According to r2SCAN+rVV10 on r2SCAN geometries, nickel interstitial in amorphous Al2SiO5 (q = 0, mean over supercells) (remark: not checked against measurements; a learned potential made the glass) has a migration barrier over 10 Å from the lowest-energy site of 1.64 eV.
According to r2SCAN meta-GGA, one excess Au atom in hydrogenated a-SiN at 20 at.% H (q = +1, mean over supercells) (remark: not checked against measurements; the glass is a bond-switching model; the guest binds to a flaw of the glass in some cells) has a migration barrier over 10 Å from the lowest-energy site of 2.26 eV.
According to PBEsol on r2SCAN geometries, zinc interstitial in amorphous Ga2O3 (q = +2, mean over supercells) (remark: not checked against measurements; a learned potential made the glass) has a migration barrier over 10 Å from the lowest-energy site of 2.50 eV.
According to r2SCAN+rVV10 on r2SCAN geometries, one Ni interstitial in hydrogenated amorphous silicon carbide, a-SiC:H, at 42% H (q = 0, mean over supercells) (remark: not checked against measurements; the glass is a bond-switching model) has a migration barrier over 10 Å from the lowest-energy site of 1.94 eV.